First-principles data

chlorine-covered α-cristobalite SiO2(101) at 4.9 Cl atoms/nm², etch step (*O)2SiCl2 + HF(g) → (*O)SiCl2F + *OH (HF breaking the Si-O back bond; once the site has reacted with 1 HCl), cell area 1.63 nm²
functional: r2SCAN+rVV10
remark: charges from the smooth valence density
Bader charge of the reacting Si atom at the transition state: 3.10 e
Bader charge of the reacting O atom at the transition state: -1.55 e
Bader charge of the reacting F atom at the transition state: -0.80 e
Bader charge of the reacting H atom at the transition state: 0.70 e

β-Si3N4(0001) with 6.0 NH2 and 6.0 NH per nm², reaction N-Si(SiCl3)Cl2* + NH2 → N-Si(SiCl3)Cl(NH2)* + Cl (ligand's substitution by a radical; following N-H* + Si2Cl6 → N-Si(SiCl3)Cl2* + HCl; the grafted Si is bonded to one NH of the surface; SiCl3 = trichlorosilyl), 1.50 nm² cell
functional: r2SCAN+rVV10
remark: charges from the smooth valence density
Bader charge on the reacting Si atom in the transition state: 2.51 e
Bader charge on the reacting Cl atom in the transition state: -0.75 e
Bader charge on the reacting N atom in the transition state: -0.94 e